hexagonal Nb$_2$Cu$_3$Zn in No. 194
functional: r2SCAN meta-GGA
color coordinate L*: 83
CIELAB a*: -2
b* value: 6
CIELAB chroma C*: 6

trigonal VOSe in No. 156
functional: r²SCAN+rVV10
number of electrons in occupied 3d states per V atom: 3.3
barycentre of the filled part of the V 3d band referenced to the Fermi energy: -3.00 eV
number of electrons in occupied 2p states per O atom: 4.9
barycentre of the filled part of the O 2p band referenced to the Fermi energy: -5.56 eV
number of electrons in occupied 4p states per Se atom: 4.2
barycentre of the filled part of the Se 4p band referenced to the Fermi energy: -3.42 eV

Y3ZnGa2 in P4/mmm
functional: r2SCAN meta-GGA
computed band gap E$_g$: 0.00 eV

rhombohedral Y$_2$Zn$_{16}$Ga in No. 160
functional: r2SCAN meta-GGA
interband ε$_2$ averaged over 800–2500 nm: 47

orthorhombic Cs$_2$LiPuI$_5$ in No. 36
functional: r²SCAN+U
Li–I nearest-neighbor distance: 2.69 angstrom
Pu–I nearest-neighbor distance: 3.20 angstrom
Cs–I nearest-neighbor distance: 3.76 angstrom

MgTiSn(PO4)3 in R3c, 119Sn Mössbauer spectrum
functional: r2SCAN meta-GGA
δ(Sn) relative to CaSnO$_3$ or SnO$_2$: -0.25 mm/s
quadrupolar splitting for Sn: -0.05 mm/s
EFG V$_{zz}$ (Sn): 0.64 ×10²¹ V/m²
electric field gradient asymmetry η at the tin nucleus: 0.00

YFeCoP2 in I-4m2
functional: r2SCAN meta-GGA
electronic density of states at the Fermi level N(E$_F$): 0.44 per eV per atom

monoclinic Rb$_2$BaNb$_2$O$_7$ in No. 12
functional: r2SCAN meta-GGA
formation energy: -2.85 eV per atom

monoclinic iodine dioxide in No. 14
functional: r²SCAN+rVV10
bulk modulus K: 31 GPa

SrP8N14 in Cmcm
functional: r2SCAN meta-GGA
energy spacing of the two uppermost valence bands: 0.00 eV

monoclinic PdTi$_4$S$_8$ in No. 12
functional: r2SCAN meta-GGA
interband ε$_2$ averaged over 800–2500 nm: 19

rhombohedral Sc$_4$CoNi$_2$Rh in No. 166
functional: r2SCAN meta-GGA
remark: metallic, and in good metals electrons carry most of the heat
B/G: 1.93
longitudinal speed of sound: 5.59 km/s
transverse speed of sound: 3.09 km/s
average sound speed v$_{avg}$: 3.45 km/s
Debye temperature θ$_D$: 407 K
minimal lattice thermal conductivity (k$_{min}$): 1.0 W/(m·K)